Computed values

crystal & space group & theory & result \\
\hline
MnNiCu₂ & I4̄m2 & r2SCAN & magnetisation 1.08 T; spin polarisation at Fermi level -13 % \\
Hf₄AlC₂N & P6₃/mmc & r2SCAN & volume 14.2 Å³ per atom \\
Ba3CoSb2O9 & P63/mmc & r2SCAN+U shifted to the HSE06 gap & onset of direct absorption at 1 per μm 4.48 eV; theoretical onset above band gap 0.90 eV; onset of direct absorption at 10 per μm 5.08 eV; direct absorption at 589 nm 0.00 per μm; efficiency of an ideal solar cell 0.5 μm thick by direct absorption 0.0 % \\
fluorite-type LuH2 & Fm-3m & r2SCAN & states at the Fermi level per eV per atom of its element (Lu 5d) 0.51; states at the Fermi level per eV per atom of its element (Lu 4f) 0.003; states at the Fermi level per eV per atom of its element (H 1s) 0.006 \\